Computed values

Calculations on CuSi2 (space group C2/m) with DFT-r2SCAN yield a cell volume per atom of 16.6 Å3/atom.

With DFT-r2SCAN, we obtain for CuWO3 (space group P4mm) a cell volume per atom of 13.6 Å3/atom.

With DFT-r2SCAN, we obtain for Ca3Fe4Ru2Si6 (space group C2/m) a cell volume per atom of 16.4 Å3/atom.

With r2SCAN+rVV10, we obtain for MgSn5N4 (space group P-3m1) a cell volume per atom of 16.1 Å3/atom.